DFT results

Cu₂CdO₃ [Pmmn] / DFT-r2SCAN (remark: doubtful: two programs disagree under PBEsol) / lattice parameter c: 3.585 Å
In₂AlYN₄ [P-42m] / DFT-HSE06 / theoretical min. direct gap: 2.357 eV / orientationally averaged effective hole mass (harmonic average): 1.015 m0
Zn₈S₃SeTe₄ [P3m1] / DFT-r2SCAN / cell volume per atom: 24.4 A^3/atom
PbBePAs [I2₁2₁2₁] / DFT (LDA) / cell volume per atom: 21.1 A^3/atom
YSi2 [P6/mmm], +2.4% uniaxial strain along [1-100] / DFT-r2SCAN (remark: doubtful) / energy relative to the unstrained structure: -5.790 meV per atom
In4Al3GaO12 [P-1] / DFT-PBEsol / bulk modulus B0: 204 GPa
Zn₂HgCdS₄ [Cm], -0.75% uniaxial strain along [010] / DFT-r2SCAN / a-axis lattice constant: 14.71 Å / b-axis lattice constant: 3.934 Å / lattice parameter c: 6.970 Å / density: 5.299 g/cm³ / avg. NN distance rNN: 2.389 Å / minimum first-shell distance around S: 2.321 Å
Nb₅Hf [Cmmm], at 7.5 GPa / MACE-MPA-0 (machine-learned potential) (remark: without LO-TO splitting) / maximum zone-center phonon frequency (no LO-TO splitting): 217 cm-1